{"compound": "paramontroseite vanadium dioxide", "system": "(010) in-plane biaxial strain of -1.6%", "method": "MACE-MPA-0 (machine-learned potential)", "remark": "doubtful: it relaxed to a cell whose proportions differ from the given one's by over 8%", "E_strain [meV atom⁻¹]": 3.814, "average in-plane normal stress (+ tensile, − compressive) [GPa]": -3.380}